DFT results

crystal & case & theory & remark & deformation energy of the surface [eV] & deformation energy of the adsorbate [eV] & interaction energy of the deformed adsorbate and surface [eV] & nonlocal dispersion term of the adsorption energy [eV] \\
\hline
HNMe2 adsorbed on bare GaAs(110) & intact molecule, surface coverage 0.74 nm^-2 & r2SCAN+rVV10 & - & 0.24 & 0.04 & -1.80 & -0.28 \\
W(CO)6 adsorbate on a fluorinated wurtzite-type ZnO(10-10) slab, 11.9 F atoms/nm² & intact molecule, surface coverage 0.75 nm^-2 & r2SCAN+rVV10 & the surface is metastable, as it has a lower form & 0.09 & 0.02 & -0.87 & -0.50 \\